Ba2FeNi2N2 in Cmce, (001) surface, ending in half a plane of Fe over Ba by r2SCAN → surface energy 0.86 J m-2
KNH2 (001) in P21/m, top layer 2 H, then N by r2SCAN+rVV10 → surface energy 0.17 J m-2
Bi4Ge3O12 (110) in I-43d, top layer O, then half a layer of Bi, O and Ge by r2SCAN → surface energy 0.78 J m-2
CeAg2Ge2 (001) in I4/mmm, top layer half a layer of Ag, then Ge by r2SCAN → surface energy 1.04 J m-2
Sc2Mg2Ag (103) in I4/mmm, top layer half a layer of Ag, then Sc by r2SCAN → surface energy 1.18 J m-2
FeCr2S4 in C2/m, (100) surface, ending in Cr over 2 S by r2SCAN → surface energy 0.73 J m-2
TlBi2 in P6/mmm, (10-10) surface, ending in half a plane of Tl over Bi by r2SCAN+rVV10 → surface energy 0.46 J m-2
Mg2Rh3Te (0001) in P-3m1, top layer half a layer of Te, then Rh by r2SCAN → surface energy 1.12 J m-2
β-SnF2 (001), top layer F, then Sn by r2SCAN → surface energy 0.25 J m-2
Sc2Rh5P2 (001) in P4/mmm, top layer half a layer of Sc, then P by r2SCAN → surface energy 1.32 J m-2
MnSn(BO3)2 in R-3, (01-12) surface, ending in half a plane of B2O2 over 2 O by r2SCAN+U → surface energy 0.96 J m-2
ordered NiGe0.75Si0.25 (001) in P21/m, top layer Ge, then Ni, Ni and Si by r2SCAN → surface energy 1.59 J m-2
InSbSe3 (001) in Pnma, top layer Se, then Sb by r2SCAN+rVV10 → surface energy 0.19 J m-2
KBaPO4 (101) in Pnma, top layer 2 O, then K by r2SCAN → surface energy 0.59 J m-2
Cr in Im-3m, (100) surface, ending in Cr over Cr by r2SCAN → surface energy 2.42 J m-2; vs observed: Cr (Im-3m): mean surface energy = 2.3 J/m² (solid at melting point)
olivine-type LiMgAsO4 (101), top layer half a layer of Li, then 2 O by r2SCAN → surface energy 0.82 J m-2
BaCaCuO3 in C2/m, (11-1) surface, ending in Ba over O by r2SCAN → surface energy 0.81 J m-2
Sr3Hg2 (100) in P4/mbm, top layer half a layer of Sr, then Hg by r2SCAN → surface energy 0.50 J m-2
Ba4Al5 (10-11) in P63/mmc, top layer Ba, then Al (out of 3 Al), Ba, Al, Al, Ba, 2 Al (out of 3 Al) and Ba by r2SCAN → surface energy 0.65 J m-2
KNdW2O8 in C2/m, (11-1) surface, ending in O over O by r2SCAN → surface energy 0.64 J m-2
CuBS2 in P21, (10-1) surface, ending in B over S by r2SCAN → surface energy 0.39 J m-2
Ca2YGaTe5 (100) in Cmc21, top layer Ca2YGaTe5, then Ca2YGaTe5 by r2SCAN+rVV10 → surface energy 0.74 J m-2
shandite Rh3Sn2S2 in R-3m, (0001) surface, ending in half a plane of Sn over S by r2SCAN → surface energy 0.53 J m-2
NiAs-type PtSn (10-11) in P63/mmc, top layer half a layer of Pt, then Sn by r2SCAN → surface energy 1.24 J m-2
Heusler Pd2MnIn (100), top layer half a layer of MnIn, then 2 Pd by r2SCAN → surface energy 1.60 J m-2
Sc2Ni3Si (10-12) in P63/mmc, top layer Sc, then 2 Ni, Sc and Ni by r2SCAN → surface energy 1.87 J m-2
LiBa2ReN4 (001) in P21/m, top layer Ba, then LiN by r2SCAN → surface energy 0.66 J m-2
orthorhombic perovskite ScCrO3 (001), top layer 2 O, then O by r2SCAN+U → surface energy 1.94 J m-2
Ba3ZnAl4 (100) in Pmmn, top layer Al, then Ba3ZnAl2 by r2SCAN → surface energy 0.62 J m-2
La2PS (110) in P4/mmm, top layer La2PS, then La2PS by r2SCAN+rVV10 → surface energy 0.83 J m-2
Ce5Tl3 (110) in I4/mcm, top layer half a layer of Ce2Tl2, then 2 Ce by r2SCAN → surface energy 1.05 J m-2
CsYP2O7 (010) in P21/c, top layer O, then O by r2SCAN → surface energy 0.84 J m-2